DFT results

formula & symmetry & method & result \\
\hline
SrLaPt2In4 & Amm2 & r2SCAN meta-GGA & ωp 3.60 eV; r.m.s. Fermi speed 4.53 ×10⁵ m/s; ρ·λ 19.3 ×10⁻¹⁶ Ω m²; smallest intraband plasma frequency 3.47 eV; plasma frequency along the direction where it is highest 3.78 eV; resistivity scaling figure of merit ρλ for the best axis 18.5 ×10⁻¹⁶ Ω m² \\
Zn5Ga2Al12 & Immm & r2SCAN meta-GGA & mean Bader charge on zinc atoms -0.48 e; mean Bader charge on gallium atoms -0.85 e; mean Bader charge on aluminum atoms 0.34 e \\
BaZrSe3 & C2221 & r2SCAN+rVV10 & formation energy from the elements -1.89 eV per atom \\
Sr4BiAsI2 & P2/m & r2SCAN+rVV10 & effective mass of holes in the b direction 0.31 m0; hole effective mass mh* at 11° to the [101] axis 3.5 m0; hole effective mass mh* at 12° to the [10−1] axis 14 m0 \\
Cd3O2 & Cc & r2SCAN meta-GGA & mean Bader charge on cadmium atoms 0.80 e; mean Bader charge on oxygen atoms -1.20 e \\
CoGeRuO6 & P-31c & r2SCAN+U & logarithmic volume derivative of the magnetic moment 0.07; bulk modulus 149 GPa \\
BiMnGeO5 & C2/c & r2SCAN+U & energy above hull (E_hull) 16 meV/atom; theoretical density 6.87 g/cm³; formation energy with SOC -1.740 eV per atom \\
Mg4HfTa3N8 & R-3m & r2SCAN meta-GGA & shear elastic modulus 161 GPa; Young's modulus 390 GPa; Poisson coefficient 0.21; theoretical density 9.15 g/cm³; bulk modulus 224 GPa; universal elastic anisotropy (AU) 0.20 \\